We ran PBEsol on HSE06 geometries on Ga on Zr's site next to Ta on Zr's site in monoclinic ZrO2 (P21/c) (charge -1, spin 1/2, about C1 symmetry, nucleus: Zr with 7 O at 2.06 to 2.33 Å, 3.27 Å from the atom with the most spin) (remark: not checked against measurements) and found that its quadrupolar coupling constant of ⁹¹Zr is 17.8 MHz. We ran r2SCAN on HSE06 geometries on a defect pair of Hf-site La and Hf-site Ti (La_Hf–Ti_Hf) in ordered Hf0.5Zr0.5O2 (Pc, No. 7) (polar orthorhombic phase, Hf and Zr in alternate (001) planes, charge 0, spin 1/2, about C1 symmetry, nucleus: Zr with 7 O at 2.03 to 2.24 Å, 3.21 Å from the atom with the most spin) (remark: not checked against measurements; a lower, rearranged state exists) and found that its quadrupolar coupling constant of ⁹¹Zr is -30.6 MHz.